| formula | system | theory | remark | result |
|---|---|---|---|---|
| gaseous C5F10O | name: perfluoro(3-methyl-2-butanone) | G0W0@ωB97X-D3(BJ)//ωB97X-D3(BJ) | not checked against measurements | E_B of occupied level 12 (numbered from the HOMO, degenerate levels grouped) 20.3 eV; E_B of occupied level 13 (numbered from the HOMO, degenerate levels grouped) 21.2 eV; E_B of occupied level 14 (numbered from the HOMO, degenerate levels grouped) 21.6 eV; E_B of occupied level 15 (numbered from the HOMO, degenerate levels grouped) 21.7 eV; E_B of occupied level 16 (numbered from the HOMO, degenerate levels grouped) 22.6 eV; E_B of occupied level 17 (numbered from the HOMO, degenerate levels grouped) 23.8 eV |
| gaseous BCl2(OMe) | name: dichloro(methoxy)borane | G0W0@ωB97X-D3(BJ)//ωB97X-D3(BJ) | not checked against measurements | E_B of occupied level 12 (numbered from the HOMO, degenerate levels grouped) 23.7 eV; E_B of occupied level 13 (numbered from the HOMO, degenerate levels grouped) 25.5 eV; E_B of occupied level 14 (numbered from the HOMO, degenerate levels grouped) 26.2 eV; E_B of occupied level 15 (numbered from the HOMO, degenerate levels grouped) 32.8 eV |
| gaseous Si(OH)2(OMe)2 | name: dihydroxydimethoxysilane | G0W0@ωB97X-D3(BJ)//ωB97X-D3(BJ) | not checked against measurements | E_B of occupied level 12 (numbered from the HOMO, degenerate levels grouped) 22.7 eV; E_B of occupied level 13 (numbered from the HOMO, degenerate levels grouped) 31.2 eV; E_B of occupied level 14 (numbered from the HOMO, degenerate levels grouped) 32.3 eV |